DFT results

At the r²SCAN+D3(BJ) level, BaPbO2 (Pmc21) (remark: doubtful: the cell and its end members may not have kept one structure) shows a mixing energy relative to PbO and BaO in the Pbcm structure of -45.12 meV/atom.